Within SCAN, orthorhombic AlCo2Cu2Ta [Imm2] (remark: doubtful: it includes the strain energy of another functional's geometry) is found to have a TaAlCo4–TaAlCu4 mixing energy (F-43m endmembers as reference) of -15.15 meV/atom.